r²SCAN+rVV10 gives AgBiSe2 (silver bismuth diselenide) (I4_1/amd, No. 141) a band centre from the valence band top (filled shells, Se 4p) of -3.15 eV.

r²SCAN+rVV10 predicts that Zr5P2S4 (R-3m, No. 166) has a unscreened plasma energy of free electrons of 2.14 eV, a least unscreened plasma energy over polarisations of 0.79 eV, a lowest plasmon of 19.61 eV, a plasmonic quality −ε1/ε2 at 633 nm of 0.35, a sunlight absorbed by an opaque piece of 45 % and a daylight through a 10 nm film of 31 %.

r²SCAN+rVV10 gives TaMoSe4 (P-6m2, No. 187) a resistivity times mean free path along worst axis of 539 ×10⁻¹⁶ Ω m² and a spin polarisation of current of -7 %.

r²SCAN+rVV10 predicts that BaAu2Bi4 (P42/mnm) has a quadrupole coupling size (Bi) of 346 MHz and a highest NQR line (Bi) of 56.9 MHz.

DFT (r2SCAN) predicts that MgZr6Bi (Amm2) has an absorption of a small sphere in water (400 to 700 nm) of 14 μm²/μm³ and an absorption of a small sphere in water (700 to 1350 nm) of 4.2 μm²/μm³.

DFT (r2SCAN) gives La12AgIn3 (P4/mmm, No. 123) a resistivity times mean free path along worst axis of 28.1 ×10⁻¹⁶ Ω m² and a spin polarisation of current of -1 %.

DFT (r2SCAN) gives Ag2Zn5Ga5 (C2/m) a states at the Fermi level per eV per atom of its element (Ag 4d) of 0.059, a states at the Fermi level per eV per atom of its element (Zn 3d) of 0.012, a states at the Fermi level per eV per atom of its element (Ga 4s) of 0.14 and a states at the Fermi level per eV per atom of its element (Ga 4p) of 0.35.

r²SCAN+rVV10 gives C17H17NO5 (P-1, No. 2) a hole mass (at 8° from [1−10]) of 43 m_e.